{"formula": "amorphous In2O3", "case": "O atom (of a hydroxyl; neighbours In at 2.10 Å (which has 6 O), In at 2.27 Å (6 O), In at 2.48 Å (7 O); H at 0.973 Å; 0.97 Å from the defect) at interstitial H (charge +1; as a hydroxyl; nearest metals In at 2.4 Å, In at 2.4 Å, In at 2.5 Å, In at 2.7 Å and In at 3.5 Å)", "xc": "r2SCAN with half a core hole", "remark": "such values missed their lab check; a learned potential made the glass; the structure isn't a minimum in HSE06", "ΔE_onset (O K-edge XAS, relative to the same atom without the defect) [eV]": 2.26, "O K-edge XAS centroid shift vs. the same atom in the defect-free structure [eV]": 1.41}
{"formula": "H3O⁺-mediated Ge–Se bond hydrolysis in GeH2(OH)–SeGeH3 (GeSe cluster model) in aqueous solution", "case": "3 additional explicit H₂O, etchant at 1 mol L⁻¹, associative reaction path", "xc": "ωB97M-V/C-PCM//B3LYP-D4", "remark": "this method missed its lab check; the vibrations don't confirm a saddle; probably too high, as the hydronium must stay beside the bond", "Gibbs free energy change ΔG on going from the separated reactants to the second TS (Ge–O bond formation) at 25 °C [kJ/mol]": 123.3}
{"formula": "cobalt disilicide", "sg": "Fm-3m", "case": "W interstitial defect paired with a vacant Co site, in a hole beside the vacant site", "xc": "r2SCAN", "relaxation volume in a 192-site supercell [Å3]": 12.6, "shortest defect–Si distance [angstrom]": 2.42, "distance from the W defect atom to the center of the vacant site [angstrom]": 2.56, "Q_Bader(W), defect atom [e]": 0.13}
{"formula": "rearranged form of amorphous InGaZnO4 with OH, then modified (added HCl: 0.9 per nm²)", "case": "recoil ejection of Cl from the surface, kick along the outward normal to the Cl atom, which has 1 Cl-In bond to the surface and is outermost, 1.16 nm² cell at 0 K, one trajectory after a recoil of 4.817 eV", "xc": "r2SCAN molecular dynamics", "remark": "a learned potential made the glass", "increase in potential energy at t = 10.3 fs [eV]": 0.53, "increase in potential energy at t = 22.3 fs [eV]": 1.38, "increase in potential energy at t = 34.3 fs [eV]": 2.02, "increase in potential energy at t = 47.8 fs [eV]": 2.55, "increase in potential energy at t = 62.8 fs [eV]": 2.92}
{"formula": "beta-silicon nitride", "case": "substitutional Hf impurity at the Si site paired with a substitutional Hf impurity at the Si site, q = 0", "xc": "r2SCAN", "Bader effective charge of an individual N atom at a distance of 3.2 Å from the defect center [e]": -2.12, "Bader effective charge of an individual N atom at a distance of 3.3 Å from the defect center [e]": -2.12, "Bader effective charge of an individual Si atom at a distance of 3.8 Å from the defect center [e]": 3.09, "Bader effective charge of an individual Si atom at a distance of 3.9 Å from the defect center [e]": 3.09, "mean Bader charge per atom for 2 Si atoms lying 4.1 Å from the defect center [e]": 3.08, "Bader effective charge of an individual N atom at a distance of 4.1 Å from the defect center [e]": -2.31}
{"formula": "amorphous oxide of In and Zn in the atomic ratio 1:3", "case": "Zn atom (bonded to 4 O; 3.92 Å from the defect) at an O vacancy (charge 0; the missing O was bonded to 4 Zn; nearest metals Zn at 1.6 Å, Zn at 1.8 Å, Zn at 1.9 Å, Zn at 2.1 Å and Zn at 3.5 Å)", "xc": "HSE06 on r2SCAN geometries", "remark": "such values missed their lab check; a learned potential made the glass", "electric quadrupole interaction constant C_Q(⁶⁷Zn) [MHz]": 26.3}
{"formula": "zinc(II) selenide", "case": "substitutional Au impurity at the Zn site, lowest formation energy configuration for each q", "xc": "HSE06", "remark": "a charge isn't stable at this strain; not checked against measurements", "formation energy shift for q = +1 at EF = EV under +2% in-plane biaxial strain on (001), energetically preferred orientation [meV]": -16}
{"formula": "gas-phase silylation Ti(CH3)2Cp2 + Si2H6 → Ti(SiH3)(CH3)Cp2 + SiH3CH3", "xc": "ωB97X-D3(BJ)", "change in entropy from reactants to products at 298 K and 1 bar [J/(mol K)]": -4.8, "zero-point energy correction to the reaction enthalpy [kJ/mol]": 4.4}
{"formula": "hafnium mononitride", "sg": "Fm-3m", "case": "Zr diffusion by exchange with a vacancy, on the Hf sublattice, in a pair with one Hf vacancy", "xc": "optB86b-vdW on r2SCAN geometries", "remark": "not checked against measurements; activation energies built on it missed their lab check", "migration energy for three-dimensional diffusion [eV]": 4.77, "maximum saddle-point energy of the dopant-moving jumps, with the lowest dopant–vacancy pair as zero [eV]": 4.74}
{"formula": "gaseous IrH(Me-amd)(CH3O)(CO)", "case": "Me-amd: N,N'-dimethylacetamidinate", "xc": "ωB97X-D3(BJ)", "electric dipole magnitude [D]": 4.00}
{"formula": "copper", "sg": "Fm-3m", "case": "Mn_Cu-B_i pair, 108-site cell, d_pair = 4.07 Å, 1 host neighbor in common, CN(B–Cu) = 6", "xc": "r2SCAN", "closest B-Cu contact [angstrom]": 1.93}
{"formula": "adsorbate-free Pt (111) facet", "case": "C atom (bonded to 2 H and C, and to Pt of the surface; one of 2 alike) of intact adsorbed C2H4, areal coverage of 0.94 per square nanometer", "xc": "r2SCAN on r2SCAN+rVV10 geometries", "net Bader charge of the carbon atom in the ground state [e]": -0.07, "final-state Bader charge of C, including the core-hole charge [e]": -1.06, "Bader electrons gained by the adsorbate upon core-hole creation (overestimates the charge transfer)": 0.82}
{"formula": "β-Ga2O3", "sg": "C2/m", "case": "Re on Ga's site, on the Ga site with 4 O neighbours at a mean 1.84 Å, net spin 0 μB at charge +4 and 1 μB at charge +3, in a metastable form at charge +3", "xc": "r2SCAN + one-dimensional multiphonon theory with HSE06 coupling", "remark": "one vibration describes it poorly; from an extrapolated curve; other routes probably dominate; depends on where the coupling is taken; such values missed their lab check badly, and real capture can be far faster", "direct multiphonon electron capture cross-section at 300 K, charge state +4 [cm²]": 7.8e-18}
{"formula": "amorphous Ga-Zn oxide (Ga:Zn = 1:2)", "case": "Ga atom (bonded to 5 O at 1.81 to 2.08 Å), defect-free, quenched sample 5", "xc": "r2SCAN with semicore states", "remark": "such values missed their lab check; a learned potential made the glass", "⁷¹Ga QCC (C_Q) [MHz]": -25.3}
{"formula": "α-cristobalite SiO2(101) slab bearing 4.9 single silanols (≡Si-OH) per square nanometer of surface", "case": "band of the Hf-N stretch of N bonded to two C and Hf (mixed with the rock of CH3 bonded to N; 2 modes per cell) at the reacting site after the step Hf-O-H* + Hf(NMe2)4 → Hf-O-Hf(NMe2)3* + HNMe2 (earlier: HfCl4 binds at O-H and loses Cl as HCl, then H2O replaces the grafted group's Cl with OH, releasing HCl (three times)), 1.6 nm² per periodic cell", "xc": "r2SCAN+rVV10", "remark": "such values missed their lab check in r2SCAN+rVV10; the product may have lower forms", "intensity-weighted ⟨ν̃_harm⟩ [cm^-1]": 539, "harmonic frequency of the deuterated isotopologue (D replacing H) [cm^-1]": 478}
{"formula": "freestanding Hf0.5Zr0.5O2 membrane with (-111) faces and 6 cation layers, derived from the monoclinic P21/c polymorph", "case": "Hf and Zr in alternate planes, bare, doped with 1 N for O and 1 F for O per 44 Å² cell, dopants in the second cation layer", "xc": "PBEsol on r2SCAN+rVV10 geometries", "remark": "the same calculation in r2SCAN+rVV10 missed its lab check", "dopant segregation energy ΔE_seg from the middle of the film (negative when favoured) [eV per N]": -0.131}
{"formula": "missing O atom near the interface of an Al2O3 film on Al0.25Ga0.75N(0001)", "case": "1.1 Å into the amorphous Al2O3 from interface 2, the N face, (000-1), of Al0.25Ga0.75N against Al2O3, total charge +2, reaction: among the atoms of H in the O vacancy + H on a nearby anion, a step that breaks Al-O, Al-O, O-Al and O-H and forms O-H", "xc": "HSE06", "remark": "one path at one site in one model; not checked against measurements", "ΔE = E_final − E_initial [eV]": -0.34}
{"formula": "amorphous In-Ga-Zn oxide (In:Ga:Zn = 1:4:1)", "case": "O atom (bonded to 2 Ga and 1 Zn at 1.81 to 2.04 Å), defect-free, quenched sample 6", "xc": "r2SCAN with semicore states", "remark": "such values missed their lab check; a learned potential made the glass", "electric quadrupole coupling constant C_Q of the O-17 nucleus [MHz]": 4.89}
{"formula": "hydrogen interstitial defect in amorphous In-Si-Zn oxide of metal composition In:Si:Zn = 3:1:2", "case": "structure 3, 145 atoms per cell", "xc": "HSE06 (relaxed in HSE06) + transition-state theory with r2SCAN prefactors", "remark": "a learned potential made the glass; the activation energy is too high, to judge by measurements on In-Ga-Zn oxides", "activation energy of the defect's diffusivity at charge +1, 100 to 400 °C [eV]": 1.13, "base-10 logarithm of the diffusivity prefactor D0 in cm²/s in the +1 charge state, 100–400 °C": -1.8}
{"formula": "BP (F-43m) with Se on 1.56% of the P sites (6.7×10²⁰ cm⁻³)", "case": "periodic array of neutral dopants, at the undoped r2SCAN lattice, no spin-orbit coupling", "xc": "TASK on r2SCAN geometries", "remark": "the same calculation in HSE06 missed its lab check", "optical effective mass m*_opt from rigidly filling the undoped host's conduction band with as many electrons [m₀]": 0.352, "unscreened plasma energy of the undoped host in the rigid-band approximation at the same electron concentration [eV]": 1.62}
{"formula": "reaction in which HF cleaves the Nb–N bond of NbO(OH)2-NHNbO(OH)2, a model fragment of an oxidised niobium nitride surface, in an aqueous medium", "case": "microsolvated by 3 extra waters, 1 mol/L etchant, metal binds the entering ligand first", "xc": "ωB97M-V/C-PCM//B3LYP-D4", "remark": "this method missed its lab check; in ωB97M-V/SMD it lies below a neighboring minimum, so is no barrier from that side; includes the metal's uptake of water; the metal may hold too few waters; forms with a further bridge, which can be much lower, were left out", "ΔG(separated reactants → TS2) at 25 °C (H transfer) [kJ/mol]": -88.5}
{"formula": "gaseous PH(NEt2)2", "case": "name: bis(diethylamino)phosphine", "xc": "G0W0@ωB97X-D3(BJ)//ωB97X-D3(BJ)", "BE of occupied level 1 (levels counted from the highest, degeneracies grouped) [eV]": 8.1, "BE of occupied level 2 (levels counted from the highest, degeneracies grouped) [eV]": 8.6, "BE of occupied level 3 (levels counted from the highest, degeneracies grouped) [eV]": 9.3, "BE of occupied level 4 (levels counted from the highest, degeneracies grouped) [eV]": 11.8, "BE of occupied level 5 (levels counted from the highest, degeneracies grouped) [eV]": 12.2, "BE of occupied level 6 (levels counted from the highest, degeneracies grouped) [eV]": 12.4}
{"formula": "magnesia", "case": "substitutional Ti impurity at the Mg site paired with a vacant Mg site, charge +2, spin 1, about C2v symmetry, nucleus: O with 5 Mg at 2.13 to 2.24 Å, with the most spin, mean of 2 alike", "xc": "HSE06", "remark": "HSE06, which gave the structure, may spread the hole too far", "principal component of A(¹⁷O) with the smallest absolute value [MHz]": 32.6, "intermediate-magnitude principal value of the ¹⁷O hyperfine tensor [MHz]": 34.0, "¹⁷O HFC principal value Aii (greatest in magnitude) [MHz]": -135, "core contribution to the ¹⁷O Fermi contact term [MHz]": 47.5}
{"formula": "amorphous In-Ga-Zn-O (In:Ga:Zn = 2:1:1)", "case": "O atom (neighbours Ga at 1.82 Å (which has 4 O), In at 2.25 Å (6 O), In at 2.31 Å (6 O), In at 2.39 Å (6 O); 2.19 Å from the defect) at an O vacancy (charge +2; the missing O was bonded to 2 In and 1 Ga; nearest metals In at 2.0 Å, In at 2.3 Å, Ga at 2.5 Å, In at 3.1 Å and In at 3.4 Å)", "xc": "r2SCAN ΔSCF", "remark": "not checked against measurements; a learned potential made the glass; includes a lasting rearrangement of the glass; without the cell's charged background, about 0.2 eV higher per unit of positive charge", "EB(O 1s) − ⟨EB(O 1s, defect-free film)⟩ [eV]": 0.68}